First-principles data

[r2SCAN+rVV10] tetragonal Hf₀.₅Zr₀.₅O₂:Sr,Ta (P42/nmc, 6.25% Sr and 12.5% Ta relative to all cations), stress-free, Hf₁₃Zr₁₃Ta₄Sr₂O₆₄ SQS supercell, one configuration (remark: the tetragonal cell is distorted, and is tetragonal only on average): effective coordination number around Ta = 6.1, mean bond distance of Ta to its bonded neighbours = 2.014 Å, effective coordination number around Hf = 6.6, mean bond distance of Hf to its bonded neighbours = 2.130 Å, effective coordination number around Zr = 6.9, mean bond distance of Zr to its bonded neighbours = 2.163 Å
[r2SCAN+rVV10] polar Pca2₁ phase of Hf₀.₅Zr₀.₅O₂ with 6.25 cat.% La and 6.25 cat.% Ta, (001) thin film under +2% biaxial strain, one quasirandom Hf₁₄Zr₁₄La₂Ta₂O₆₄ supercell: effective coordination number around Ta = 6.1, mean bond distance of Ta to its bonded neighbours = 2.037 Å, effective coordination number around O = 3.2, mean bond distance of O to its bonded neighbours = 2.145 Å